Mo(CO)₅(a) → Mo(CO)₄(a) + CO(a) on the molybdenum (111) surface by harmonic transition-state theory on rev-vdW-DF2 (remark: this method missed its lab check on barriers) => base-10 logarithm of the forward reaction rate constant in s⁻¹ at 200 °C 11.1, base-10 logarithm of the forward reaction rate constant in s⁻¹ at 300 °C 11.4, base-10 logarithm of the forward reaction rate constant in s⁻¹ at 400 °C 11.6, 300 °C reverse rate constant per site at unit coverages, log10(k/s⁻¹) 2.7
the reaction CCHCHCHCHCC* → CCHCHCCHCC* + H* on Ru(10-15) by harmonic transition-state theory on RPBE//rev-vdW-DF2 => base-10 logarithm of the forward reaction rate constant in s⁻¹ at 200 °C 5.1, base-10 logarithm of the forward reaction rate constant in s⁻¹ at 300 °C 6.6, base-10 logarithm of the forward reaction rate constant in s⁻¹ at 400 °C 7.7, 300 °C reverse rate constant per site at unit coverages, log10(k/s⁻¹) 4.5